DFT results

formula & space group & case & method & remark & E_vac − E_CBM [eV] & observed \\
\hline
ordered Ge0.5Si0.5O2 & P21/c & (010)-oriented surface, 8.6 Å film & HSE06@PBE & - & 4.99 & - \\
SnSiC2 & P3m1 & (11-20) surface, 6.7 Å film & DFT (PBEsol) & - & 4.27 & - \\
GaAl2As3 & P3m1 & (11-20)-oriented surface, 8.0 Å film & DFT-LDA & - & 4.27 & - \\
ordered Hf0.5Ti0.5O2 & Pmn21 & (100)-oriented surface, 5.8 Å film & HSE06 hybrid DFT & - & 2.95 & - \\
chalcopyrite CuGaSe2 & - & (110)-oriented surface, 6.0 Å film & r2SCAN+D3(BJ) & - & 4.59 & CuGaSe2 (I-42d): electron affinity = 4 eV \\
ScTlS2 & P63/mmc & (11-20)-oriented surface, 7.5 Å film & DFT (PBEsol) & - & 3.11 & - \\
ScAlO3 & R-3 & (11-20) surface, 5.0 Å film & r2SCAN meta-GGA & - & 2.40 & - \\
ZrSnS4 & C2/m & nanosheet, 3 layers & PBE+D3(BJ) & - & 6.28 & - \\
InS & - & P dopant on a S site in a sheet, 5.56% P & DFT (PBEsol) & - & 5.78 & - \\
SnGe2SeTe2 & P3m1 & (11-20) surface, 4.2 Å film & DFT-LDA & - & 4.18 & - \\
BiSbSe3 & R3m & sheet, 1 layer & HSE06+D3(BJ) & doubtful & 4.90 & - \\
HfSSe & - & neutral Hf vacancy (next to 4 S and 2 Se) in a sheet, 27-atom cell & HSE06@PBE & doubtful & 4.33 & - \\
HgMg3S2Se2 & P3m1 & (11-20) surface, 6.2 Å film & HSE06@PBE & - & 3.53 & - \\
MoSeTe & R3m & sheet, 2 layers & DFT-LDA & doubtful & 3.72 & - \\
Ta2O5 & C2/m & (001)-oriented surface, 13.8 Å film & HSE06@PBE & - & 3.61 & Ta2O5 (phase not stated): electron affinity = 3.3 eV \\
ordered Ga0.5Al0.5P & P3m1 & (11-20)-oriented surface, 5.8 Å film & rSCAN & - & 4.57 & - \\
PbBr2 & P63mc & nanosheet, 1 layer & DFT-LDA & - & 4.64 & - \\
ZnSnAsP & Cc & (010)-oriented surface, 4.1 Å film & WC & - & 4.15 & - \\
InSb & - & (10-10) thin film, about 12 Å thick, with P for the outermost Sb & HSEsol & - & 4.39 & - \\
Cd3SeTe2 & Imm2 & (010)-oriented surface, 20.2 Å film & HSE06@PBE & - & 4.20 & - \\
Tl4V2O7 & P-3m1 & (10-10)-oriented surface, 15.8 Å film & HSE03 & - & 2.78 & - \\
AgTaS3 & Cmcm & (110)-oriented surface, 9.7 Å film & WC & - & 5.17 & - \\
monoclinic ZrO2 & - & (010)-oriented surface, 10.5 Å film & HSE06@PBE & - & 1.32 & ZrO2 (phase not stated): electron affinity = 2.07 eV \\
Ga3AsSb2 & Cmc21 & (110) surface, 8.3 Å film & DFT (PBEsol) & - & 3.81 & - \\
Sn3SSeTe & P3m1 & (11-20)-oriented surface, 4.2 Å film & HSE06 hybrid DFT & - & 3.44 & - \\
ordered Al0.75Ga0.25Te & - & nanosheet & DFT-LDA & - & 3.74 & - \\
B2NP & P3m1 & (11-20) surface, 4.3 Å film & optB88-vdW & - & 5.33 & - \\
CdHgSeTe & P3m1 & (11-20) surface, 4.5 Å film & DFT (PBE) & - & 3.40 & - \\
SiO2 & - & (0001) thin film, about 7 Å thick, with S for the outermost O & r2SCAN meta-GGA & - & 4.15 & - \\
Na4SnS4 & P-421c & (001) surface, 10.4 Å film & DFT (PBEsol) & - & 3.80 & - \\
CdCl2 & R-3m & sheet, 1 layer & PBE+D3(BJ) & - & 4.02 & - \\
SbAsO4 & - & Cl dopant on an O site (site 3 of 3) in a sheet, 1 in 16 & DFT (PBEsol) & - & 5.01 & - \\